First-principles data

Task: estimate the DD-PBE0 result for an O vacancy in amorphous In-Zn oxide (In:Zn = 1:3) (remark: a learned potential made the glass; may be too deep; leaves out levels buried in the valence band; some of its traps are shallow in r2SCAN, and may ionise in a larger cell).
Answer: σ of the occupied KS defect level over sites, charge 0 0.34 eV

Task: estimate the rev-vdW-DF2 result for the reaction 3 Ir(CH2CHCH2)(CO)3(g) + SiHCl3(g) + 5/2 H2(g) → Ir3Si(s) + 3 CH3CHCH2(g) + 9 CO(g) + 3 HCl(g) (remark: this method missed its lab check, putting depositions too far uphill).
Answer: electronic energy of reaction 4.93 eV, reaction free energy at 200 °C with each gas at 1 bar -1.30 eV, reaction free energy at 300 °C with each gas at 1 bar -2.54 eV and reaction free energy at 400 °C with each gas at 1 bar -3.75 eV

Task: estimate the ωB97M-V/SMD//B3LYP-D4 result for the conversion of In(OH)2(OIn(OH)2(H2O))(H2O) into In(OH)2(ONH2)(H2O) and In(OH)3(H2O) by reaction with NH2OH in water (undissociated molecules at 1 mol/L in pure water, no explicit solvent) (remark: checked against only a few measurements).
Answer: ΔG at 25 °C 20.5 kJ/mol and electronic energy of reaction 37.8 kJ/mol

Q: What does transition-state theory on HSE06-D3(BJ)//r2SCAN+rVV10 with a ωB97M-V cluster correction give for the reaction Cl* + H* → HCl(g) (recombinative desorption) at the two atoms of one dimer (Ge-Cl and Ge-H) on otherwise Cl-covered Ge(001)-2×1 (2.56 nm² cell) (remark: r2SCAN+rVV10 missed its lab check on barriers; the products lie above the transition state)?
A: The decadic logarithm of the kinetic constant for passing over the barrier, k in s⁻¹, at 300 °C is -2.5, the decadic logarithm of the kinetic constant for passing over the barrier, k in s⁻¹, at 400 °C is -0.2 and the decadic logarithm of the kinetic constant for passing over the barrier, k in s⁻¹, at 500 °C is 1.6.